First-principles data

Q: What does HSE06 on r2SCAN geometries give for an O atom (bonded to 1 In, 1 Ga and 2 Zn; 3.15 Å from the defect) at interstitial H (charge -1; as H on metal; nearest metals Ga at 1.6 Å, Zn at 1.7 Å, In at 2.9 Å, Zn at 3.0 Å and Zn at 3.5 Å) in amorphous form of InGaZnO4 (remark: such values missed their lab check; a learned potential made the glass; usually not the lowest form at this charge; includes a lasting rearrangement of the glass)?
A: The oxygen-17 quadrupolar coupling C_Q is -2.48 MHz.